Formula & Symmetry & Case & Method & Remark & Result & expt. \\
\hline
AgTiHfHg & Cmm2 & - & GGA-PBEsol & - & electronic density of states near the Fermi level (within about 0.4 eV) 0.568 states/eV per atom; Hill shear modulus 42.33 GPa; VRH-averaged elastic modulus E 113.5 GPa; ν$_{VRH}$ 0.341; longitudinal sound velocity v$_{l}$ (polycrystalline) 3.844 km/s; isotropic aggregate V$_{S}$ 1.888 km/s & - \\
Ru$_{5}$FeTi$_{3}$Si$_{3}$ & Imm2 & - & r²SCAN & doubtful: the gap is so narrow that the bands may be inverted & directionally averaged hole effective mass (harmonic mean) 0.240 m_0 & - \\
Zn$_{3}$Ni$_{7}$(010) surface & C2/m & thickness t = 3.6 Å & GGA-PBEsol & doubtful & magnetic moment per atom 0.24 μB per atom & - \\
SnVS$_{3}$Te & P3m1 & Vac$_{\mathrm{Sn}}^{0}$ center, 24-atom cell, μ$_{i}$ = μ$_{i}$(pure element) & HSE06+D3(BJ) & doubtful: it includes the strain energy of another functional's geometry & formation energy E$_{f}$ 6.68 eV & - \\
W4S6TeSe & Pm & - & optB88-vdW & - & directionally averaged hole effective mass (harmonic mean) 0.807 m_0 & - \\
Ti$_{3}$C$_{2}$O(010) surface & C2/m & thickness t = 4.5 Å & LDA & - & electronic density of states near the Fermi level (within about 0.2 eV) 0.346 states/eV per atom & - \\
Al$_{2}$Ni & I4/mmm & Si$_{\mathrm{Al}}$ center (10-fold site), 1 of 20 replaced & r²SCAN & - & electronic density of states near the Fermi level (within about 0.4 eV) 0.361 states/eV per atom & - \\
Y4N2BrCl5 & Cm & - & TPSS & doubtful: it includes the strain energy of another functional's geometry & ΔE$_{f}$ -2.17 eV atom⁻¹ & - \\
RuCs$_{2}$F$_{2}$I$_{2}$Br$_{2}$ & Fmmm & - & mBEEF & - & largest on-site spin moment 1.664 μB & - \\
Au$_{2}$Pd & R-3m & - & GGA-PBEsol & - & volume 16.2 Å³ per atom & - \\
ZnMgSr & P4/nmm & - & GGA-PBEsol & - & incompressibility 31 GPa & - \\
Ruddlesden-Popper Ba2ZrO4 & I4/mmm & Au substituting for Zr, 1 in 5 & HSE & - & calculated HOMO-LUMO energy gap ΔE$_{HL}$ 1.990 eV; net spin magnetic moment per cell 1 μB; largest on-site spin moment 0.420 μB & - \\
plutonium monoantimonide(001) surface & Fm-3m & thickness t = 6.2 Å & GGA-PBEsol & - & average distance from each atom to its closest neighbor 3.093 Å; film thickness t from the outermost nuclear positions 3.578 Å; minimum interatomic distance 3.093 Å & - \\
zinc silicate-V & Imma & - & LDA & doubtful: it includes the strain energy of another functional's geometry & ΔE$_{f}$ -2.29 eV atom⁻¹ & Zn2SiO4 (R-3): formation enthalpy -1636.7 kJ/mol (298 K) \\
tin monosulfide(001) surface & P2$_{1}$2$_{1}$2$_{1}$ & thickness t = 19.4 Å & WC & - & calculated bandgap energy 0.53 eV & bulk SnS (Pnma): band gap 1.08 eV (300 K, optical absorption) \\
Sc$_{2}$PAs(11-20) surface & R-3m & thickness t = 9.4 Å & r²SCAN & - & vacuum work function 4.32 eV & - \\